CuAs2O6 in C2/m, at 300 K | DFT (r2SCAN) | cubic forces at classical thermal displacements percent of harmonic: 11 | four phonon percent of heat carrying phonons scattering: 11 | tunnelling percent of conductivity: 2
Cu₂InGaS₄ (copper indium gallium sulfide) in I-4, No. 82, at 600 kelvin | DFT (r2SCAN) | cubic forces at classical thermal displacements percent of harmonic: 30 | four phonon percent of heat carrying phonons scattering: 25 | tunnelling percent of conductivity: 6
Ag3NbSe4 in P-43m, at 600 K | r2SCAN+rVV10 | cubic forces at classical thermal displacements percent of harmonic: 29 | four phonon percent of heat carrying phonons scattering: 48 | tunnelling percent of conductivity: 14
SrCaMgAsP in Cmc2₁, No. 36, at 300 kelvin | r2SCAN+rVV10 | cubic forces at classical thermal displacements percent of harmonic: 17 | four phonon percent of heat carrying phonons scattering: 9 | tunnelling percent of conductivity: 4
CdSnAsP in R3m, at 300 K | r2SCAN+rVV10 | cubic forces at classical thermal displacements percent of harmonic: 18 | four phonon percent of heat carrying phonons scattering: 25 | tunnelling percent of conductivity: 0.00
Pm₂O₃ (promethium oxide) in P-3m1, No. 164, at 300 kelvin | DFT (r2SCAN) | cubic forces at classical thermal displacements percent of harmonic: 15 | four phonon percent of heat carrying phonons scattering: 13 | tunnelling percent of conductivity: 5
Li₂SiO₃ in Cmc2₁, No. 36, at 300 kelvin | DFT (r2SCAN) | cubic forces at classical thermal displacements percent of harmonic: 16 | four phonon percent of heat carrying phonons scattering: 7 | tunnelling percent of conductivity: 3
spinel CdRh₂O₄, at 600 kelvin | DFT (r2SCAN) | cubic forces at classical thermal displacements percent of harmonic: 20 | four phonon percent of heat carrying phonons scattering: 8 | tunnelling percent of conductivity: 5
AgFeO₂ (silver iron oxide) in C2/c, No. 15, at 300 kelvin | r2SCAN+U | cubic forces at classical thermal displacements percent of harmonic: 20 | four phonon percent of heat carrying phonons scattering: 12 | tunnelling percent of conductivity: 4
Ba₂CrN₃ (barium chromium nitride) in P-1, No. 2, at 600 kelvin | DFT (r2SCAN) | cubic forces at classical thermal displacements percent of harmonic: 21 | four phonon percent of heat carrying phonons scattering: 14 | tunnelling percent of conductivity: 15
Ca₂B₂O₅ in P2₁/c, No. 14, at 600 kelvin | DFT (r2SCAN) | cubic forces at classical thermal displacements percent of harmonic: 19 | four phonon percent of heat carrying phonons scattering: 25 | tunnelling percent of conductivity: 35
ReAlGe (rhenium aluminum germanide) in I4mm, No. 107, at 300 kelvin | DFT (r2SCAN) | cubic forces at classical thermal displacements percent of harmonic: 12 | four phonon percent of heat carrying phonons scattering: 5 | tunnelling percent of conductivity: 0.00
ScVO₄ (scandium vanadium oxide) in Cmcm, No. 63, at 600 kelvin | DFT (r2SCAN) | cubic forces at classical thermal displacements percent of harmonic: 20 | four phonon percent of heat carrying phonons scattering: 14 | tunnelling percent of conductivity: 10
RbBa₄Sb₃O in I4/mcm, No. 140, at 300 kelvin | r2SCAN+rVV10 | cubic forces at classical thermal displacements percent of harmonic: 21 | four phonon percent of heat carrying phonons scattering: 14 | tunnelling percent of conductivity: 11
CaZnGeO4 in Cmcm, at 300 K | DFT (r2SCAN) | cubic forces at classical thermal displacements percent of harmonic: 17 | four phonon percent of heat carrying phonons scattering: 6 | tunnelling percent of conductivity: 4
MgO (magnesium oxide) in P6₃/mmc, No. 194, at 600 kelvin | DFT (r2SCAN) | cubic forces at classical thermal displacements percent of harmonic: 17 | four phonon percent of heat carrying phonons scattering: 21 | tunnelling percent of conductivity: 14